Calculated properties

formula & symmetry & method & result \\
\hline
Dy₂CdTe₄ & Fd-3m & r²SCAN+rVV10 & DOS-weighted average phonon frequency ωav 98 cm^-1; Debye temperature from the first moment of the phonon density of states 187 K; widest phononic band gap 6 cm^-1; zero-point vibrational energy 18.2 meV atom⁻¹; heat capacity per unit mass at constant volume and 298 K 0.180 J g⁻¹ K⁻¹ \\
NaAlSe₂ & I4/mcm & DFT-r2SCAN & mean phonon frequency ⟨ω⟩ for Na atoms 101 cm^-1; mean phonon frequency ⟨ω⟩ for Al atoms 310 cm^-1; mean phonon frequency ⟨ω⟩ for Se atoms 136 cm^-1 \\
NaEuAsS₄ & Ama2 & DFT-r2SCAN & DOS-weighted average phonon frequency ωav 186 cm^-1; Debye temperature from the first moment of the phonon density of states 356 K; widest phononic band gap 46 cm^-1; zero-point vibrational energy 34.5 meV atom⁻¹; heat capacity per unit mass at constant volume and 298 K 0.424 J g⁻¹ K⁻¹ \\
Tc₅Si₃ & I4/mcm & DFT-r2SCAN & mean phonon frequency ⟨ω⟩ for Tc atoms 171 cm^-1; mean phonon frequency ⟨ω⟩ for Si atoms 330 cm^-1 \\
CsTeF₅ & Pnma & DFT-r2SCAN & mean phonon frequency ⟨ω⟩ for Cs atoms 55 cm^-1; mean phonon frequency ⟨ω⟩ for Te atoms 185 cm^-1; mean phonon frequency ⟨ω⟩ for F atoms 271 cm^-1 \\
Cu₂HfTe₂Se & C2/m & DFT-r2SCAN & mean phonon frequency ⟨ω⟩ for Cu atoms 131 cm^-1; mean phonon frequency ⟨ω⟩ for Hf atoms 114 cm^-1; mean phonon frequency ⟨ω⟩ for Te atoms 121 cm^-1; mean phonon frequency ⟨ω⟩ for Se atoms 155 cm^-1 \\
C2H6NiO6 & P21/c & r²SCAN+U+rVV10 & mean phonon frequency ⟨ω⟩ for Ni atoms 218 cm^-1; mean phonon frequency ⟨ω⟩ for H atoms 1682 cm^-1; mean phonon frequency ⟨ω⟩ for C atoms 916 cm^-1; mean phonon frequency ⟨ω⟩ for O atoms 472 cm^-1 \\
BaMo₂(P₂O₇)₂ & C2/c & r²SCAN+U & mean phonon frequency ⟨ω⟩ for Ba atoms 79 cm^-1; mean phonon frequency ⟨ω⟩ for Mo atoms 228 cm^-1; mean phonon frequency ⟨ω⟩ for P atoms 646 cm^-1; mean phonon frequency ⟨ω⟩ for O atoms 521 cm^-1 \\
SnSeS & C2/m & r²SCAN+rVV10 & mean phonon frequency ⟨ω⟩ for Sn atoms 135 cm^-1; mean phonon frequency ⟨ω⟩ for Se atoms 145 cm^-1; mean phonon frequency ⟨ω⟩ for S atoms 239 cm^-1 \\
C₄H₁₄F₂N₂O₁₀P₂U₂ & P-1 & r²SCAN+rVV10 & mean phonon frequency ⟨ω⟩ for F atoms 263 cm^-1 \\
NiGe(BO₃)₂ & R-3 & r²SCAN+U & mean phonon frequency ⟨ω⟩ for Ni atoms 217 cm^-1; mean phonon frequency ⟨ω⟩ for Ge atoms 284 cm^-1; mean phonon frequency ⟨ω⟩ for B atoms 909 cm^-1; mean phonon frequency ⟨ω⟩ for O atoms 564 cm^-1 \\
PdAlCr₄S₈ & I-4m2 & DFT-r2SCAN & mean phonon frequency ⟨ω⟩ for Pd atoms 117 cm^-1; mean phonon frequency ⟨ω⟩ for Al atoms 305 cm^-1; mean phonon frequency ⟨ω⟩ for Cr atoms 227 cm^-1; mean phonon frequency ⟨ω⟩ for S atoms 279 cm^-1 \\